First-principles data

r2SCAN+SOC run on Pt₄Sr₃Zn₄ (space group Immm) (remark: doubtful) finished: density of states within about 0.4 eV of the Fermi energy = 0.342 states/eV per atom
vdW-DF-cx run on Li₃Nb₄O₁₂Sr (space group Im3̄), S_{O} defect, 1 in 24 finished: density of states within about 0.4 eV of the Fermi energy = 0.160 states/eV per atom
mBEEF run on PtRuTa₂ (space group I4/mmm), neutral Pt_{Ta} defect, 32-atom cell finished: density of states within about 0.4 eV of the Fermi energy = 0.649 states/eV per atom
DFT (r2SCAN) run on CaGa₂Rh₃ (space group P6/mmm), neutral Vac_{Rh} defect, 36-atom cell finished: density of states within about 0.4 eV of the Fermi energy = 0.518 states/eV per atom
r2SCAN+D4 run on In₅Te₈Zn (space group C2), neutral Vac_{Te} defect (site 4 of 4), 28-atom cell finished: density of states within about 0.4 eV of the Fermi energy = 0.068 states/eV per atom
hybrid DFT (HSE06) run on UNiSn (space group F-43m), Zn substituting for Ni, 1 in 8 (remark: doubtful: the cells may be in different spin or electronic states, so their differences needn't come from the stated change) finished: density of states within about 0.4 eV of the Fermi energy = 0.327 states/eV per atom
r2SCAN+SOC run on CHf₂In₂Ti₄ (space group I4/mmm) finished: density of states within about 0.4 eV of the Fermi energy = 0.915 states/eV per atom
hybrid DFT (HSE06) run on As₄Au₃Ba₂Cu (space group C222), P_{As} defect (site 3 of 3), 1 in 12 finished: density of states within about 0.4 eV of the Fermi energy = 0.297 states/eV per atom
DFT (r2SCAN) run on SrCo2Ga9 (space group P6/mmm), Pd substituting for Co, 1 in 4 finished: density of states within about 0.4 eV of the Fermi energy = 0.247 states/eV per atom
BEEF-vdW run on GdPdSn (space group P6̄2m) (remark: doubtful: the average over energy may be far from the value at the Fermi level itself, and can even change the other way) finished: density of states within about 0.4 eV of the Fermi energy = 0.842 states/eV per atom, degree of spin polarisation around EF = -53.70 %
DFT-PBEsol run on GeHf₂ (space group I4/mcm) finished: density of states within about 0.4 eV of the Fermi energy = 0.439 states/eV per atom
DFT (r2SCAN) run on Ag₅MgY₄ (space group P4/mmm), neutral Agᵢ defect, 40-atom cell finished: density of states within about 0.4 eV of the Fermi energy = 0.614 states/eV per atom
optPBE-vdW run on Ag₃LaZn₂ (space group P6/mmm) finished: density of states within about 0.4 eV of the Fermi energy = 0.570 states/eV per atom
DFT (r2SCAN) run on AuNb₆Ni (space group Pm3̄), neutral Vac_{Nb} defect, 32-atom cell finished: density of states within about 0.4 eV of the Fermi energy = 1.028 states/eV per atom
BEEF-vdW run on CaAu2In (space group P63/mmc), Zn substituting for In, 1 in 8 finished: density of states within about 0.4 eV of the Fermi energy = 0.438 states/eV per atom
DFT (r2SCAN) run on AuN₂SbTi₄ (space group P6̄m2) finished: density of states within about 0.4 eV of the Fermi energy = 0.677 states/eV per atom